crystal & space group & method & remark & result & expt. \\
\hline
niobium cobalt cadmium phosphide NbCo2CdP3 & P21/m & r2SCAN+rVV10 & - & net magnetization 0.00 μB/atom & - \\
PtO2 (platinum dioxide) & P-31m & DFT (r2SCAN) & - & mass density 11.76 g/cm3; cohesive energy Ec 4.31 eV atom⁻¹ & PtO2 (phase not stated): density 10200 kg/m³ (298 K) \\
titanium tungsten oxide Ti2WO7 & P21 & r2SCAN+rVV10 & - & mass density 5.99 g/cm3; E_compound − E_competing phases 17 meV atom⁻¹; cohesive energy Ec 6.76 eV atom⁻¹ & - \\
nickel manganese oxide NiMnO3 & Pnna & a test of r2SCAN+U's magnetic order (no splitting calculated) & not an altermagnet & mean altermagnetic spin-splitting energy calculated with the HSE06 hybrid functional 0.000 eV & - \\